Task: estimate the PBEsol result for Mg2AgAu (P4/mmm) (remark: doubtful: the cell and its end members may not have kept one structure).
Answer: energy of mixing from MgAg and MgAu in the Pm-3m structure -5.738 meV/atom